Simulation summary

When the neutral W vacancy in ZnWF₆ in R3̄ (calculated in a cell of 32 atoms) is calculated with r²SCAN, the mean outward NN displacement Δr around the defect is 0.747 Å and the largest atomic shift in the host crystal is 0.803 Å.
When a neutral Te antisite on the Se site in ordered PbSe₀.₅Te₀.₅ in P4/nmm (calculated in a cell of 32 atoms) is calculated with r²SCAN, the mean outward NN displacement Δr around the defect is 0.085 Å and the largest atomic shift in the host crystal is 0.143 Å.
When a neutral Ti antisite on the Ta site in Ti₅TaSb₂ in P4̄m2 (calculated in a cell of 32 atoms) is calculated with r²SCAN, the mean outward NN displacement Δr around the defect is 0.008 Å and the largest atomic shift in the host crystal is 0.032 Å.
When a neutral As antisite on the Al site (site 4 of 4) in ordered AlP₀.₁₂₅As₀.₈₇₅ in R3 (calculated in a cell of 64 atoms) is calculated with r²SCAN, the mean outward NN displacement Δr around the defect is 0.056 Å and the largest atomic shift in the host crystal is 0.275 Å.
We ran r²SCAN on a neutral Fe vacancy in SrFe2PAs in I4mm (25-atom cell) and found that its mean outward NN displacement Δr around the defect is -0.102 Å and its largest atomic shift in the host crystal is 0.161 Å.
When the neutral Pd vacancy (site 5 of 5) in La₃ScPd₁₂ in P4/mmm (calculated in a cell of 32 atoms) is calculated with r²SCAN, the mean outward NN displacement Δr around the defect is -0.027 Å and the largest atomic shift in the host crystal is 0.114 Å.
When the neutral Sb vacancy (8-fold site) in Ba₇Sb₄O in C2/m (calculated in a cell of 36 atoms) is calculated with r²SCAN, the mean outward NN displacement Δr around the defect is 0.062 Å and the largest atomic shift in the host crystal is 0.286 Å.
We ran r²SCAN on the neutral La vacancy (12-fold site) in La₅Ag₂Sb in I4/mcm (calculated in a cell of 32 atoms) and found that its mean outward NN displacement Δr around the defect is -0.084 Å and its largest atomic shift in the host crystal is 0.587 Å.
We ran r²SCAN on the neutral Mg vacancy in MgGa₅ in C2/m (calculated in a cell of 36 atoms) and found that its mean outward NN displacement Δr around the defect is -0.110 Å and its largest atomic shift in the host crystal is 0.151 Å.
We ran r²SCAN on a neutral Hf-on-V antisite (site 2 of 2) in HfV6Ga6 in Immm (26-atom cell) and found that its mean outward NN displacement Δr around the defect is 0.088 Å and its largest atomic shift in the host crystal is 0.192 Å.
We ran r²SCAN on a neutral Bi antisite on the In site in RbInBiH in R3m (calculated in a cell of 32 atoms) (remark: doubtful: a label or description may not fit the structure that was computed) and found that its mean outward NN displacement Δr around the defect is 0.100 Å.
When a neutral Ni vacancy in LuNi4Cd in F-43m (24-atom cell) is calculated with r²SCAN, the mean outward NN displacement Δr around the defect is 0.011 Å and the largest atomic shift in the host crystal is 0.028 Å.